Simulation summary

Crystal; System; Functional; Remark; ΔE(S→T) [eV]
a free-standing (111) film of 5 cation layers cut from polar orthorhombic (Pca21) HfO2; polar axis c, with 4 × (O added as a peroxide) on each face per 45 Å² cell; r2SCAN+rVV10; "not checked against measurements; unsure, as the film's gap is nearly or fully closed in r2SCAN+rVV10; rough"; -0.7